{"compound": "4H-SiC", "system": "substitutional rhodium on the silicon site (Rh_Si), 4H polytype, Si(h) site, q = +1, no phonon-carrier scattering, directionally averaged", "method": "HSE06 (partly with r2SCAN force constants) + T-matrix and Boltzmann transport", "remark": "the same calculation in r2SCAN missed its lab check on dopants that give free carriers; the defect's scattering is probably a little low; from a small supercell, whose images affect the defect strongly", "defect density threshold for 10% suppression of κph at T = 300 K [cm^-3]": 1.3e+18, "defect density threshold for 50% suppression of κph at T = 300 K [cm^-3]": 4.6e+19}